When the reaction Hf(NO3)4 → HfN4O12* (with its ring open) at a full inhibitor layer of acetylacetone (enol) (bound by Hacac → C5H7O2* + ½ H2; 2.7 per nm²), less one molecule per cell, on bare tungsten(110) (1.48 nm² cell, gas at 10 Pa) is calculated with transition-state theory on r²SCAN+rVV10 (remark: not checked against measurements; an upper limit; with estimated vibrations), the log10 of the reaction probability per collision (250 °C) is 0.0. When the reaction [C4H9O3P]H* + HfCl4 → [C4H9O3P]HfCl3* + HCl at a full inhibitor layer of butylphosphonic acid (bound by BuPO3H2 → PC4H10O3* + ½ H2; 5.6 per nm²) on clean TiN(100) (1.78 nm² cell, gas at 10 Pa) is calculated with transition-state theory on optB88-vdW//r²SCAN+rVV10 (remark: not checked against measurements; from a constrained structure, not a true saddle; with estimated vibrations), the log10 of the reaction probability per collision (250 °C) is -50.5.